Simulation summary

Within binary-encounter-Bethe (BEB) theory on G0W0 levels//ωB97X-D3(BJ), gaseous AlH(OtBu) (name: (tert-butoxo)hydridoaluminium) (remark: not checked against measurements) is found to have a total electron impact ionisation cross-section at 8 eV of 0.0361 Å², a total electron impact ionisation cross-section at 10 eV of 0.387 Å², a total electron impact ionisation cross-section at 12 eV of 0.936 Å², a total electron impact ionisation cross-section at 15 eV of 2.70 Å², a total electron impact ionisation cross-section at 20 eV of 6.61 Å² and a total electron impact ionisation cross-section at 30 eV of 12.0 Å².
Within binary-encounter-Bethe (BEB) theory on G0W0 levels//ωB97X-D3(BJ), gaseous BCl2(OH2) (name: aquadichloroboron) (remark: not checked against measurements) is found to have a total electron impact ionisation cross-section at 8 eV of 0.0694 Å², a total electron impact ionisation cross-section at 10 eV of 0.352 Å², a total electron impact ionisation cross-section at 12 eV of 0.702 Å², a total electron impact ionisation cross-section at 15 eV of 2.18 Å², a total electron impact ionisation cross-section at 20 eV of 4.78 Å² and a total electron impact ionisation cross-section at 30 eV of 8.35 Å².
gaseous Cu(acac)(NMe3) (name: (acetylacetonato)(trimethylamine)copper) was studied in binary-encounter-Bethe (BEB) theory on Hartree-Fock orbitals with an ωB97M-V threshold (remark: not checked against measurements; its ionization threshold is unsure), where its total electron impact ionisation cross-section at 8 eV equals 0.112 Å², its total electron impact ionisation cross-section at 10 eV equals 0.654 Å², its total electron impact ionisation cross-section at 12 eV equals 1.29 Å², its total electron impact ionisation cross-section at 15 eV equals 2.86 Å², its total electron impact ionisation cross-section at 20 eV equals 7.83 Å² and its total electron impact ionisation cross-section at 30 eV equals 16.2 Å².
Within binary-encounter-Bethe (BEB) theory on G0W0 levels//ωB97X-D3(BJ), gaseous SnHMe2 (name: hydridodimethyltin) (remark: not checked against measurements) is found to have a total electron impact ionisation cross-section at 8 eV of 0.0434 Å², a total electron impact ionisation cross-section at 10 eV of 0.427 Å², a total electron impact ionisation cross-section at 12 eV of 1.18 Å², a total electron impact ionisation cross-section at 15 eV of 2.59 Å², a total electron impact ionisation cross-section at 20 eV of 5.52 Å² and a total electron impact ionisation cross-section at 30 eV of 9.14 Å².
gaseous VEt3(OH) (name: triethyl(hydroxo)vanadium) was studied in binary-encounter-Bethe (BEB) theory on Hartree-Fock orbitals with an ωB97M-V threshold (remark: not checked against measurements), where its total electron impact ionisation cross-section at 8 eV equals 0.0558 Å², its total electron impact ionisation cross-section at 10 eV equals 0.227 Å², its total electron impact ionisation cross-section at 12 eV equals 0.823 Å², its total electron impact ionisation cross-section at 15 eV equals 2.49 Å², its total electron impact ionisation cross-section at 20 eV equals 7.20 Å² and its total electron impact ionisation cross-section at 30 eV equals 14.3 Å².
Within binary-encounter-Bethe (BEB) theory on G0W0 levels//ωB97X-D3(BJ), gaseous Ga(NMe2)2 (name: bis(dimethylamido)gallium) (remark: not checked against measurements) is found to have a total electron impact ionisation cross-section at 8 eV of 0.0739 Å², a total electron impact ionisation cross-section at 10 eV of 0.882 Å², a total electron impact ionisation cross-section at 12 eV of 1.85 Å², a total electron impact ionisation cross-section at 15 eV of 3.81 Å², a total electron impact ionisation cross-section at 20 eV of 8.31 Å² and a total electron impact ionisation cross-section at 30 eV of 14.7 Å².
Within binary-encounter-Bethe (BEB) theory on G0W0 levels//ωB97X-D3(BJ), gaseous Bi(OH) (name: hydroxobismuth) (remark: not checked against measurements) is found to have a total electron impact ionisation cross-section at 8 eV of 0.000909 Å², a total electron impact ionisation cross-section at 10 eV of 0.601 Å², a total electron impact ionisation cross-section at 12 eV of 1.28 Å², a total electron impact ionisation cross-section at 15 eV of 2.40 Å², a total electron impact ionisation cross-section at 20 eV of 3.96 Å² and a total electron impact ionisation cross-section at 30 eV of 5.86 Å².
gaseous Rh(thd)(CO) (name: carbonyl(2,2,6,6-tetramethyl-3,5-heptanedionato)rhodium) was studied in binary-encounter-Bethe (BEB) theory on G0W0 levels//ωB97X-D3(BJ) (remark: not checked against measurements), where its total electron impact ionisation cross-section at 8 eV equals 0.0749 Å², its total electron impact ionisation cross-section at 10 eV equals 1.07 Å², its total electron impact ionisation cross-section at 12 eV equals 2.60 Å², its total electron impact ionisation cross-section at 15 eV equals 6.70 Å², its total electron impact ionisation cross-section at 20 eV equals 15.9 Å² and its total electron impact ionisation cross-section at 30 eV equals 29.4 Å².
gaseous TiF(NH2) (name: amidofluorotitanium) was studied in binary-encounter-Bethe (BEB) theory on G0W0 levels//ωB97X-D3(BJ) (remark: not checked against measurements), where its total electron impact ionisation cross-section at 8 eV equals 0.0930 Å², its total electron impact ionisation cross-section at 10 eV equals 0.399 Å², its total electron impact ionisation cross-section at 12 eV equals 0.914 Å², its total electron impact ionisation cross-section at 15 eV equals 1.78 Å², its total electron impact ionisation cross-section at 20 eV equals 3.48 Å² and its total electron impact ionisation cross-section at 30 eV equals 5.72 Å².
gaseous Zr(OiPr)2 (name: diisopropoxozirconium) was studied in binary-encounter-Bethe (BEB) theory on G0W0 levels//ωB97X-D3(BJ) (remark: not checked against measurements; a ground state's spin is unsure; spin-contaminated), where its total electron impact ionisation cross-section at 8 eV equals 1.35 Å², its total electron impact ionisation cross-section at 10 eV equals 2.39 Å², its total electron impact ionisation cross-section at 12 eV equals 3.62 Å², its total electron impact ionisation cross-section at 15 eV equals 6.27 Å², its total electron impact ionisation cross-section at 20 eV equals 12.0 Å² and its total electron impact ionisation cross-section at 30 eV equals 19.8 Å².
Within binary-encounter-Bethe (BEB) theory on G0W0 levels//ωB97X-D3(BJ), gaseous Ru(C4H6) (name: (butadiene)ruthenium) (remark: not checked against measurements) is found to have a total electron impact ionisation cross-section at 8 eV of 0.622 Å², a total electron impact ionisation cross-section at 10 eV of 2.06 Å², a total electron impact ionisation cross-section at 12 eV of 3.76 Å², a total electron impact ionisation cross-section at 15 eV of 6.45 Å², a total electron impact ionisation cross-section at 20 eV of 10.6 Å² and a total electron impact ionisation cross-section at 30 eV of 15.9 Å².
Within binary-encounter-Bethe (BEB) theory on G0W0 levels//ωB97X-D3(BJ), gaseous Co(OMe) (name: methoxocobalt) (remark: not checked against measurements; a ground state's spin is unsure; spin-contaminated) is found to have a total electron impact ionisation cross-section at 8 eV of 0.0418 Å², a total electron impact ionisation cross-section at 10 eV of 0.327 Å², a total electron impact ionisation cross-section at 12 eV of 0.900 Å², a total electron impact ionisation cross-section at 15 eV of 1.86 Å², a total electron impact ionisation cross-section at 20 eV of 3.68 Å² and a total electron impact ionisation cross-section at 30 eV of 6.23 Å².
gaseous Fe(CO)4(PMe3) (name: tetracarbonyl(trimethylphosphine)iron) was studied in binary-encounter-Bethe (BEB) theory on G0W0 levels//ωB97X-D3(BJ) (remark: not checked against measurements), where its total electron impact ionisation cross-section at 8 eV equals 0.104 Å², its total electron impact ionisation cross-section at 10 eV equals 0.688 Å², its total electron impact ionisation cross-section at 12 eV equals 1.46 Å², its total electron impact ionisation cross-section at 15 eV equals 3.08 Å², its total electron impact ionisation cross-section at 20 eV equals 8.70 Å² and its total electron impact ionisation cross-section at 30 eV equals 17.8 Å².
gaseous Zr(NHMe)(NMe2)3 (name: tris(dimethylamido)(methylamido)zirconium) was studied in binary-encounter-Bethe (BEB) theory on Hartree-Fock orbitals with an ωB97M-V threshold (remark: not checked against measurements), where its total electron impact ionisation cross-section at 8 eV equals 0.119 Å², its total electron impact ionisation cross-section at 10 eV equals 0.846 Å², its total electron impact ionisation cross-section at 12 eV equals 2.10 Å², its total electron impact ionisation cross-section at 15 eV equals 4.85 Å², its total electron impact ionisation cross-section at 20 eV equals 11.6 Å² and its total electron impact ionisation cross-section at 30 eV equals 22.0 Å².
gaseous Ir(CO)4 (name: tetracarbonyliridium) was studied in binary-encounter-Bethe (BEB) theory on G0W0 levels//ωB97X-D3(BJ) (remark: not checked against measurements), where its total electron impact ionisation cross-section at 8 eV equals 0.112 Å², its total electron impact ionisation cross-section at 10 eV equals 0.459 Å², its total electron impact ionisation cross-section at 12 eV equals 1.35 Å², its total electron impact ionisation cross-section at 15 eV equals 2.68 Å², its total electron impact ionisation cross-section at 20 eV equals 5.78 Å² and its total electron impact ionisation cross-section at 30 eV equals 11.3 Å².
Within binary-encounter-Bethe (BEB) theory on Hartree-Fock orbitals with an ωB97M-V threshold, gaseous Ni(vtms)(CO)2 (name: dicarbonyl(vinyltrimethylsilane)nickel) (remark: not checked against measurements; its ionization threshold is unsure) is found to have a total electron impact ionisation cross-section at 8 eV of 0.0193 Å², a total electron impact ionisation cross-section at 10 eV of 0.276 Å², a total electron impact ionisation cross-section at 12 eV of 0.826 Å² and a total electron impact ionisation cross-section at 15 eV of 2.38 Å².